First-principles data

[MACE-MPA-0 (machine-learned potential)] iron silicide (Fe5Si) [P-3m1]: formation energy = -0.18 eV/atom
[SevenNet-l3i5 (machine-learned potential)] NbW3Mo2 [Imma]: formation energy = -0.08 eV/atom
[LDA] intermetallic Sr2MgBi2 [Cmc21] (remark: doubtful: it includes the strain energy of another functional's geometry): formation energy = -0.89 eV/atom
[HSE] intermetallic La3Au2Ag3 [P-62m] (remark: doubtful: it includes the strain energy of another functional's geometry): formation energy = -0.52 eV/atom
[r²SCAN] Sr2Bi2O2Te3 [C2/m]: formation energy = -1.53 eV/atom
[r2SCAN+rVV10] Ga7AlP4As4 [P3m1] (remark: doubtful: it includes the strain energy of another functional's geometry): formation energy = -0.47 eV/atom
[r²SCAN] InAl4As2Sb3 [R3m]: formation energy = -0.34 eV/atom
[vdW-DF] AsP [C2/m], two-dimensional (2D) nanosheet, 1L nanosheet (remark: doubtful: it includes the strain energy of another functional's geometry): formation energy = 0.15 eV/atom
[r2SCAN+rVV10] Zr3TaSe7Te [Cm], two-dimensional (2D) nanosheet, 1L nanosheet: formation energy = -1.24 eV/atom
[MACE-MPA-0 (machine-learned potential)] MoPAs [Cmc21]: formation energy = -0.38 eV/atom
[BEEF-vdW] intermetallic Ta3Mo [P21/m] (remark: doubtful: it includes the strain energy of another functional's geometry): formation energy = -0.10 eV/atom
[GGA-PBEsol] iron silicide (FeSi2) [P4/mmm]: formation energy = -0.51 eV/atom [expt.: formation enthalpy -77.8 kJ/mol, or -0.269 eV/atom (tetragonal)]